We ran r2SCAN on KSr4P2I3 [Immm] and found that its ΔH_f is -1.6 eV atom⁻¹. We ran r2SCAN+rVV10 on BiInTe₂ [Fd3̄m] and found that its bulk modulus K is 38 GPa. We ran r2SCAN on Sc₂Cr₂C₃ [C2/m] and found that its calculated bandgap is 0.0 eV. When Sc2Hf5O13 [P1] is calculated with HSE06, the calculated bandgap is 6.1 eV. We ran a search for surface states (r2SCAN) on ZnAl2P2S [P3m1] and found that its calculated energy depth to which empty surface states extend into the bandgap is 0.39 eV, its calculated intrusion of filled surface bands into the bulk gap is 0.06 eV and its calculated energy range of the band gap covered by surface states is 0.45 eV. We ran r2SCAN+U (on a learned potential's structures, which DFT didn't relax again where its forces were small, with any size correction from that potential's own relaxations) on Mn3Al2Si3O12 [Ia-3d] (ion: Cu, by: interstitial, directions: 1) and found that its E_m (Cu_i, lowest-barrier path) is 1.00 eV. We ran HSE06 on Zn₃Si₈N₁₀ [P2₁/m] and found that its calculated bandgap is 1.9 eV. We ran r2SCAN on Nb₁₀ZnAl₄ [P4₂/mnm] and found that its theoretical density is 7.20 g/cm³, its energy relative to the most stable decomposition products is -18 meV per atom, its E_coh is 5.67 eV atom⁻¹ and its Fermi-level density of states is 0.66 per eV per atom.